Calculated properties

Calculations on the gas-phase dissociative ionization e⁻ + Mg(NH2)(NHtBu) → Mg(NHtBu) + NH2⁺ + 2 e⁻ with CCSD(T)//ωB97X-D3(BJ) (remark: not checked against measurements) yield a thermochemical threshold at 0 K of 14.77 eV.

With r²SCAN-D4//ωB97X-D3(BJ), we obtain for the gas-phase dissociative ionization e⁻ + Al(OH)(Me-amd)2 → Al(OH)(Me-amd) + Me-amd⁺ (rearranged) + 2 e⁻ (Me-amd: N,N'-dimethylacetamidinato) (remark: not checked against measurements) a thermochemical threshold at 0 K of 12.72 eV.

Calculations on the gas-phase ion-pair formation e⁻ + Te(NMe2) → Te⁻ + NMe2⁺ (rearranged) + e⁻ with r²SCAN-D4//ωB97X-D3(BJ) (remark: not checked against measurements) yield a thermochemical threshold at 0 K of 5.85 eV.

With ωB97M-V//ωB97X-D3(BJ), we obtain for the gas-phase dissociative ionization e⁻ + W(vtms)(CO)4 → W(CO)4⁺ + SiMe3(vinyl) + 2 e⁻ (vtms: vinyltrimethylsilane) (remark: not checked against measurements; far from the other functionals) a thermochemical threshold at 0 K of 9.95 eV.